Computed values

| formula | space group | system | theory | result | lab value |
|---|---|---|---|---|---|
| SrSn₂Se₃ (strontium tin selenide) | P-3m1, trigonal | - | HSE06 | calculated width of the largest electronic gap close to EF 0.848 eV; calculated E_gap (HOMO-LUMO) 0.848 eV | - |
| Cs4Au2AsBi | Amm2 | - | SOGGA | calculated width of the largest electronic gap close to EF 0.784 eV; calculated E_gap (HOMO-LUMO) 0.784 eV | - |
| Mg₃Nb₆O₁₁ (magnesium niobium oxide) | P-3m1, trigonal | magnesium-site calcium (4-fold site), 1 in 6 | MS-B86bl | calculated width of the largest electronic gap close to EF 0.366 eV; calculated E_gap (HOMO-LUMO) 0.366 eV | - |
| InGa2P2As | Pmm2 | S substituting for As (next to 4 Ga), 1 in 4 | r²SCAN | calculated width of the largest electronic gap close to EF 0.997 eV; calculated E_gap (HOMO-LUMO) 0.000 eV | - |
| stannite Cu₂ZnSiTe₄ | I-42m, tetragonal | - | DD-RSH-CAM | calculated width of the largest electronic gap close to EF 1.203 eV; calculated E_gap (HOMO-LUMO) 1.203 eV | band gap = 1.47 eV (tetragonal) |
| SrTa₂V₂O₁₁ (strontium tantalum vanadium oxide) | Cm, monoclinic | oxygen-site selenium (site 7 of 8), 1 in 22 | r²SCAN | calculated width of the largest electronic gap close to EF 2.169 eV; calculated E_gap (HOMO-LUMO) 2.169 eV | - |
| Ca2Sb2O7 | Fd-3m | Bi substituting for Sb, 1 in 8 | AK13 | calculated width of the largest electronic gap close to EF 0.262 eV; calculated E_gap (HOMO-LUMO) 0.000 eV | undoped Ca2Sb2O7 (weberite, Imma): band gap = 3.9 eV |
| NiAs-type magnesium telluride | - | tellurium-site germanium, 4.17% Ge | DD-RSH-CAM | calculated width of the largest electronic gap close to EF 1.043 eV; calculated E_gap (HOMO-LUMO) 1.043 eV; net spin magnetisation per cell 2 μB; largest atomic spin magnetic moment 0.724 μB | undoped MgTe (phase not stated): band gap = 3.5 eV (approximate value) |
| periclase (magnesium oxide) | - | magnesium-site calcium, 1 in 27 | HSE06 | calculated width of the largest electronic gap close to EF 6.432 eV; calculated E_gap (HOMO-LUMO) 6.432 eV | undoped MgO (magnesia, Fm-3m): band gap = 7.8 eV |
| ordered CdS₀.₂₅Se₀.₇₅ | Amm2, orthorhombic | neutral missing cadmium atom (next to 4 Se), 32-atom cell | r2SCANh | calculated width of the largest electronic gap close to EF 1.139 eV; calculated E_gap (HOMO-LUMO) 0.000 eV; net spin magnetisation per cell 2 μB; largest atomic spin magnetic moment 0.311 μB | - |
| alpha-vanadium pentoxide | - | oxygen-site phosphorus (2-fold site), 1 in 20 | r²SCAN | calculated width of the largest electronic gap close to EF 0.604 eV; calculated E_gap (HOMO-LUMO) 0.000 eV | undoped V2O5 (Pmmn): band gap = 2.2 eV (indirect) |
| ordered PbCdS₀.₅Se₁.₅ | P1, triclinic | neutral oxygen at an interstitial site, 32-atom cell | r2SCAN0 | calculated width of the largest electronic gap close to EF 2.799 eV; calculated E_gap (HOMO-LUMO) 2.799 eV | - |